Q: What does rev-vdW-DF2//r2SCAN+rVV10 give for the reaction N-H* + MoO2Cl2 → N-MoO2Cl* + HCl (first ligand exchange) on θ-TaN(0001) capped by a complete NH layer in place of the next N plane (in-plane supercell area 0.89 nm²) (remark: not checked against measurements; a structure isn't fully relaxed; its electronic state is in doubt)?
A: The adsorption energy before reaction (negative if bound) is -0.68 eV, the reaction energy (from the separated reactants to the adsorbed products, before desorption) is -1.26 eV and the desorption energy of the gaseous product is 0.47 eV.

Task: estimate the rev-vdW-DF2//r2SCAN+rVV10 result for the reaction Ta-O-H* + SiCl4 → Ta-O-SiCl3* + HCl (next cycle's ligand exchange; following O-H* + TaCl5 → O-TaCl4* + HCl and then O-TaCl4* + H2O → O-TaCl3(OH)* + HCl and then O-TaCl3(OH)* + H2O → O-TaCl2(OH)2* + HCl and then O-TaCl2(OH)2* + H2O → O-TaCl(OH)3* + HCl and then O-TaCl(OH)3* + H2O → O-Ta(OH)4* + HCl; the grafted Ta is bonded to one O and one OH of the surface) on (101) face of α-cristobalite (SiO₂) bearing 4.9 single silanols (≡Si–OH) per square nanometre (A_cell = 1.63 nm²) (remark: not checked against measurements).
Answer: adsorption energy before reaction (negative if bound) -0.50 eV, reaction energy (from the separated reactants to the separated products) -0.35 eV, reaction energy (from the separated reactants to the separated products, at the best site found) -0.62 eV, reaction energy (from the separated reactants to the adsorbed products, before desorption) -0.66 eV and desorption energy of the gaseous product 0.31 eV

Task: estimate the RPBE//r2SCAN+rVV10 result for the etch step (*Ge)2(*GeI)GeI + HF(g) → (*Ge)2GeIF + *GeHI (HF breaking the Ge-Ge dimer bond) on (2×1) Ge(100) with I on every dimer atom, one each (1.28 nm² slab cell) (remark: not checked against measurements).
Answer: adsorption energy before reaction (negative if bound) -0.07 eV, reaction energy (from the separated reactants to the product) 1.46 eV and reaction energy (from the separated reactants to the product, at the best site found) 1.36 eV

Task: estimate the RPBE//r2SCAN+rVV10 result for the etch step (*Si)2(*SiCl)SiCl + H(g) → (*Si)(*SiCl)SiHCl + *Si• (H• breaking the Si-Si back bond) on (2×1) Si(100) with Cl on every dimer atom, one each (1.18 nm² slab cell) (remark: not checked against measurements).
Answer: adsorption energy before reaction (negative if bound) 0.07 eV and reaction energy (from the separated reactants to the product) -0.60 eV

Task: estimate the rev-vdW-DF2//r2SCAN+rVV10 result for the etch step (*N)2Si(OH)2 + H2O(g) → (*N)Si(OH)3 + *NH (H2O breaking the Si-N back bond; once the site has reacted with 1 H2O; the site also has a dative bond to *NH2) on β-Si₃N₄(0001) slab capped with 6.0 OH/nm² and 6.0 NH/nm² (A_cell = 1.50 nm²) (remark: not checked against measurements; the surface is metastable, as it has a lower form).
Answer: adsorption energy before reaction (negative if bound) -0.72 eV

Task: estimate the HSE06-D3(BJ)//r2SCAN+rVV10 result for the reaction O-H* + Ta(NtBu)(NEt2)3 → O-Ta(NtBu)(NEt2)2* + HNEt2 (first ligand exchange) on hydroxylated monoclinic HfO2(001), with 7.6 bridging OH per nm² (1.06 nm² cell) (remark: not checked against measurements).
Answer: adsorption energy before reaction (negative if bound) -1.90 eV, reaction energy (from the separated reactants to the separated products) -1.08 eV, reaction energy (from the separated reactants to the separated products, at the best site found) -2.80 eV, reaction energy (from the separated reactants to the adsorbed products, before desorption) -2.04 eV and desorption energy of the gaseous product 0.96 eV

Task: estimate the r2SCAN+rVV10 result for the ligand transfer F* + BF2Cl → Cl* + BF3, which hands Cl to a top Li atom (originally bonded to 5 F) on LiF(100) (1.18 nm² cell) (remark: not checked against measurements).
Answer: adsorption energy before reaction (negative if bound) -1.01 eV, reaction energy (from the separated reactants to the adsorbed products, before desorption) 0.30 eV and reaction energy (from the separated reactants to the separated products, in the surface's lowest form found) -0.35 eV

Task: estimate the HSE06-D3(BJ)//r2SCAN+rVV10 result for the ligand transfer F* + B(CH3)3 → CH3* + BF(CH3)2, which hands CH3 to a top Al atom (originally bonded to 5 F) on α-AlF3(11-20) (1.39 nm² cell) (remark: not checked against measurements).
Answer: adsorption energy before reaction (negative if bound) -0.59 eV, reaction energy (from the separated reactants to the separated products) 0.17 eV, reaction energy (from the separated reactants to the adsorbed products, before desorption) -0.42 eV and desorption energy of the gaseous product 0.59 eV